{"compound": "Rb2KCeF6", "space_group": "P2_1/c, #14", "method": "r²SCAN+U", "nearest neighbours (Ce–F) [Å]": 2.30, "nearest neighbours (K–F) [Å]": 2.60, "nearest neighbours (Rb–F) [Å]": 2.79}
{"compound": "FrNaCdS2", "space_group": "I-4m2, #119", "method": "r²SCAN+rVV10", "nearest neighbours (Cd–S) [Å]": 2.64, "nearest neighbours (Na–S) [Å]": 2.64, "nearest neighbours (Fr–S) [Å]": 3.79}
{"compound": "ordered CaPd2Sb1.5As0.5", "space_group": "P-4m2, #115", "method": "r2SCAN meta-GGA", "nearest neighbours (Pd–Sb) [Å]": 2.58, "nearest neighbours (Pd–As) [Å]": 2.62, "nearest neighbours (Ca–Sb) [Å]": 3.42}
{"compound": "La2PtP2", "space_group": "P63/mmc", "method": "r2SCAN meta-GGA", "nearest neighbours (Pt–P) [Å]": 2.45, "nearest neighbours (La–P) [Å]": 3.02}
{"compound": "Na5RhO5", "space_group": "C2/m, #12", "method": "r2SCAN meta-GGA", "nearest neighbours (Rh–O) [Å]": 1.90, "nearest neighbours (Na–O) [Å]": 2.21}
{"compound": "YRhF6", "space_group": "R-3, #148", "method": "r2SCAN meta-GGA", "nearest neighbours (Rh–F) [Å]": 1.98, "nearest neighbours (Y–F) [Å]": 2.18}
{"compound": "Zr2TiNbO", "space_group": "P4/mmm", "method": "r2SCAN meta-GGA", "nearest neighbours (Ti–O) [Å]": 1.99, "nearest neighbours (Zr–O) [Å]": 2.30, "nearest neighbours (Zr–Nb) [Å]": 3.04}
{"compound": "NaPaSe2", "space_group": "R-3m, #166", "method": "r²SCAN+rVV10", "nearest neighbours (Pa–Se) [Å]": 2.92, "nearest neighbours (Na–Se) [Å]": 2.97}